| crystal | symmetry | method | result |
|---|---|---|---|
| C14H12N2O4S | P21 | r²SCAN+rVV10 | nitrogen 2p occupation number per atom 2.6; centroid of the occupied N 2p PDOS (E_VBM = 0) -5.15 eV; sulfur 3p occupation number per atom 1.4; centroid of the occupied S 3p PDOS (E_VBM = 0) -6.72 eV |
| Pd6GeBi | P4/mmm | r2SCAN | palladium 4d occupation number per atom 9.3; palladium 4d band centre (filled states only, Fermi level at zero) -3.11 eV; germanium 4s occupation number per atom 1.5; germanium 4s band centre (filled states only, Fermi level at zero) -8.99 eV; germanium 4p occupation number per atom 2.5; germanium 4p band centre (filled states only, Fermi level at zero) -4.78 eV |
| Ti₂NiCaO₆ | C2/c | r²SCAN+U | nickel 3d occupation number per atom 8.2; centroid of the occupied Ni 3d PDOS (E_VBM = 0) -2.59 eV; titanium 3d occupation number per atom 2.0; centroid of the occupied Ti 3d PDOS (E_VBM = 0) -3.50 eV; oxygen 2p occupation number per atom 5.0; centroid of the occupied O 2p PDOS (E_VBM = 0) -2.81 eV |
| SnMgCu₂Se₄ | I4̄2m | r2SCAN | copper 3d occupation number per atom 9.8; centroid of the occupied Cu 3d PDOS (E_VBM = 0) -1.76 eV; tin 5s occupation number per atom 1.3; centroid of the occupied Sn 5s PDOS (E_VBM = 0) -8.57 eV; tin 5p occupation number per atom 2.0; selenium 4p occupation number per atom 4.8 |
| SrNbO3 | Imma | r2SCAN | niobium 4d occupation number per atom 3.0; niobium 4d band centre (filled states only, Fermi level at zero) -5.55 eV; oxygen 2p occupation number per atom 5.0; oxygen 2p band centre (filled states only, Fermi level at zero) -6.14 eV |
| Au3NbTe2Se2 | Cmm2 | r²SCAN+rVV10 | gold 5d occupation number per atom 9.6; centroid of the occupied Au 5d PDOS (E_VBM = 0) -4.43 eV; niobium 4d occupation number per atom 4.2; centroid of the occupied Nb 4d PDOS (E_VBM = 0) -3.03 eV; tellurium 5s occupation number per atom 1.8; centroid of the occupied Te 5s PDOS (E_VBM = 0) -11.69 eV |
| CdN₂H₆Cl₂ | C2/m | r²SCAN+rVV10 | chlorine 3p occupation number per atom 5.7; centroid of the occupied Cl 3p PDOS (E_VBM = 0) -1.26 eV |
| PdSc₂O | C2/m | r2SCAN | scandium 3d occupation number per atom 1.6; scandium 3d band centre (filled states only, Fermi level at zero) -2.87 eV; palladium 4d occupation number per atom 9.3; palladium 4d band centre (filled states only, Fermi level at zero) -3.50 eV; oxygen 2p occupation number per atom 4.9; oxygen 2p band centre (filled states only, Fermi level at zero) -5.94 eV |
| ScPbCsTe₃ | P2₁/m | r²SCAN+rVV10 | cesium 5p occupation number per atom 6.0; centroid of the occupied Cs 5p PDOS (E_VBM = 0) -9.17 eV; lead 6s occupation number per atom 1.8; centroid of the occupied Pb 6s PDOS (E_VBM = 0) -8.31 eV; lead 6p occupation number per atom 2.1; scandium 3d occupation number per atom 1.6 |
| AlIn₂La | P4/mmm | r2SCAN | lanthanum 5d occupation number per atom 2.6; lanthanum 5d band centre (filled states only, Fermi level at zero) -2.10 eV; lanthanum 4f occupation number per atom 0.1; lanthanum 4f band centre (filled states only, Fermi level at zero) -1.19 eV; indium 5s occupation number per atom 1.1; indium 5s band centre (filled states only, Fermi level at zero) -5.24 eV |
| PtPd₂Rh₂Fe₄ | C2/m | r2SCAN | platinum 5d occupation number per atom 9.1; platinum 5d band centre (filled states only, Fermi level at zero) -3.61 eV |
| In₉Ni₂K | P6/mmm | r2SCAN | potassium 3p occupation number per atom 6.0; potassium 3p band centre (filled states only, Fermi level at zero) -15.60 eV; nickel 3d occupation number per atom 8.9; nickel 3d band centre (filled states only, Fermi level at zero) -2.20 eV; indium 5s occupation number per atom 1.2; indium 5s band centre (filled states only, Fermi level at zero) -5.59 eV |
| Nb₂TiSe₂S₄ | R3m | r²SCAN+rVV10 | titanium 3d occupation number per atom 2.7; titanium 3d band centre (filled states only, Fermi level at zero) -2.34 eV; niobium 4d occupation number per atom 3.9; selenium 4p occupation number per atom 4.4; selenium 4p band centre (filled states only, Fermi level at zero) -2.60 eV; sulfur 3p occupation number per atom 4.4 |
| PtGe13Si17P | P1 | r2SCAN | platinum 5d occupation number per atom 8.9; platinum 5d band centre (filled states only, Fermi level at zero) -4.14 eV; germanium 4s occupation number per atom 1.3; germanium 4s band centre (filled states only, Fermi level at zero) -9.53 eV; germanium 4p occupation number per atom 2.7; germanium 4p band centre (filled states only, Fermi level at zero) -3.97 eV |
| Co₂Fr₃F₇ | I4/mmm | r²SCAN+U | cobalt 3d occupation number per atom 7.1; centroid of the occupied Co 3d PDOS (E_VBM = 0) -2.22 eV; fluorine 2p occupation number per atom 5.8; centroid of the occupied F 2p PDOS (E_VBM = 0) -2.83 eV |
| BiFe₂Sc₆ | Immm | r2SCAN | scandium 3d occupation number per atom 1.9; scandium 3d band centre (filled states only, Fermi level at zero) -1.43 eV; iron 3d occupation number per atom 6.9; iron 3d band centre (filled states only, Fermi level at zero) -2.25 eV; bismuth 6s occupation number per atom 1.7; bismuth 6s band centre (filled states only, Fermi level at zero) -11.81 eV |
| InNi₂Nb₂ | P4₂/mnm | r2SCAN | indium 5p occupation number per atom 2.4; indium 5p band centre (filled states only, Fermi level at zero) -3.40 eV |
| AlY₄At₅ | C2/m | r²SCAN+rVV10 | yttrium 4d occupation number per atom 2.1; yttrium 4d band centre (filled states only, Fermi level at zero) -2.43 eV; aluminum 3p occupation number per atom 2.6; aluminum 3p band centre (filled states only, Fermi level at zero) -1.33 eV; astatine 6p occupation number per atom 5.2; astatine 6p band centre (filled states only, Fermi level at zero) -4.44 eV |
| AgY₆Te₃Se₂ | C2/m | r²SCAN+rVV10 | tellurium 5p occupation number per atom 4.5; tellurium 5p band centre (filled states only, Fermi level at zero) -4.30 eV; selenium 4p occupation number per atom 4.6; selenium 4p band centre (filled states only, Fermi level at zero) -5.00 eV |
| IrMnO₆ | C2 | r²SCAN+rVV10 | manganese 3d occupation number per atom 4.8; centroid of the occupied Mn 3d PDOS (E_VBM = 0) -3.67 eV; iridium 5d occupation number per atom 5.8; centroid of the occupied Ir 5d PDOS (E_VBM = 0) -5.99 eV; oxygen 2p occupation number per atom 4.6; centroid of the occupied O 2p PDOS (E_VBM = 0) -3.33 eV |
| Ni₂CuTeO₆ | P1 | r²SCAN+U | copper 3d occupation number per atom 9.2; centroid of the occupied Cu 3d PDOS (E_VBM = 0) -3.63 eV; nickel 3d occupation number per atom 8.2; centroid of the occupied Ni 3d PDOS (E_VBM = 0) -2.71 eV; tellurium 5s occupation number per atom 0.7; centroid of the occupied Te 5s PDOS (E_VBM = 0) -10.22 eV |
| CrLi₃H₂O₂ | Cmmm | r2SCAN | chromium 3d occupation number per atom 4.4; centroid of the occupied Cr 3d PDOS (E_VBM = 0) -2.28 eV; oxygen 2p occupation number per atom 5.2; centroid of the occupied O 2p PDOS (E_VBM = 0) -3.68 eV; hydrogen 1s occupation number per atom 1.4; centroid of the occupied H 1s PDOS (E_VBM = 0) -3.87 eV |
| InY₃N | P6₃/mmc | r2SCAN | yttrium 4d occupation number per atom 1.8; yttrium 4d band centre (filled states only, Fermi level at zero) -2.22 eV; indium 5s occupation number per atom 1.2; indium 5s band centre (filled states only, Fermi level at zero) -5.70 eV; indium 5p occupation number per atom 2.7; indium 5p band centre (filled states only, Fermi level at zero) -1.58 eV |
| PtFe₂MnN | P4/mmm | r2SCAN | manganese 3d occupation number per atom 5.5; manganese 3d band centre (filled states only, Fermi level at zero) -2.95 eV; iron 3d occupation number per atom 6.5; iron 3d band centre (filled states only, Fermi level at zero) -3.33 eV; platinum 5d occupation number per atom 9.1; platinum 5d band centre (filled states only, Fermi level at zero) -3.46 eV |